Calculations on the (100) tetragonal BiBa2 surface (I4/mmm, tetragonal) (thickness t = 10.4 Å) with DFT-r2SCAN yield a theoretical E_gap of 0.00 eV. With optPBE-vdW, we obtain for the (100) surface of WCo2Ni (I-4m2) (3.5 Å film) (remark: doubtful) a work function of 4.88 eV. With DFT-r2SCAN, we obtain for the (110) orthorhombic Ga2NiCa surface (Cmcm, orthorhombic) (thickness t = 7.4 Å) a ⟨d_NN⟩ of 2.486 Å, a film thickness measured between the outermost atomic centers of 5.542 Å and a shortest interatomic distance of 2.333 Å. With DFT-r2SCAN, we obtain for Pb substituting for Sn (site 2 of 2) in SnGeO4 (Pmmm) (1 in 6) an energy of substitution of 3.41 eV. Calculations on Cd incorporated on the Ag sublattice in tetragonal AgMgCa4 (P4/mmm, tetragonal) (1/4 substitution) with r²SCAN+rVV10 yield an energy of substitution of -0.18 eV. With DFT-r2SCAN, we obtain for tetragonal HgNaCsTe2 (I-4m2, tetragonal) an average electron effective mass of 0.14 m₀. With DFT-HSE06, we obtain for the neutral Ga vacancy in cubic GaPtMo6 (Pm-3, cubic) (32-atom supercell, referenced to the pure elements) (remark: doubtful: it includes the strain energy of another functional's geometry) a defect formation enthalpy ΔH_f of 4.29 eV. Calculations on a neutral Bi-on-Mg antisite (site 1 of 3) in Mg5Y6Bi (Immm) (24-atom cell, from the pure elements) with DFT-HSE06 (remark: doubtful: it includes the strain energy of another functional's geometry) yield a defect formation enthalpy ΔH_f of -1.47 eV. With DFT-r2SCAN, we obtain for orthorhombic Mo2WTaGe4Si4 (Imm2, orthorhombic) a Ta–neighbour distance averaged over the 10 closest atoms of 2.686 Å. With r²SCAN+D3(BJ), we obtain for S incorporated on the As sublattice (3-fold site) in α-arsenic(III) telluride (C2/m, monoclinic) (1/12 substitution) an a of 14.51 Å, a b of 4.048 Å, a c of 9.978 Å, a mean dopant–neighbour distance over the 3 closest atoms of 2.619 Å and a relative variation of the volume per atom of -0.058 %. Calculations on monoclinic SnSi5CGe5 (Cm, monoclinic) with r²SCAN+SOC yield a DOS near E_F (about ±0.4 eV) of 0.078 states/eV per atom. Calculations on Hf substituting for V in VSe (Cmcm) (1 in 16) with DFT-PBEsol yield an energy of substitution of -0.60 eV. With WC, we obtain for trigonal Bi3In4Au3 (P3m1, trigonal) a DOS near E_F (about ±0.4 eV) of 0.422 states/eV per atom. With DFT-HSE06, we obtain for the neutral Cu vacancy (10-fold site) in orthorhombic CuCaO2 (Cmmm, orthorhombic) (32-atom supercell, referenced to the pure elements) (remark: doubtful: it includes the strain energy of another functional's geometry) a defect formation enthalpy ΔH_f of -0.61 eV. With DFT-r2SCAN, we obtain for the (010) monoclinic Sc6Sb5Se surface (C2/m, monoclinic) (thickness t = 18.3 Å) a ⟨d_NN⟩ of 2.853 Å, a film thickness measured between the outermost atomic centers of 16.85 Å and a shortest interatomic distance of 2.677 Å. Calculations on Ge incorporated on the In sublattice in tetragonal In2CuLiSe4 (I-42m, tetragonal) (1/8 substitution) with rev-vdW-DF2 (remark: doubtful: it includes the strain energy of another functional's geometry) yield an energy of substitution of 1.11 eV.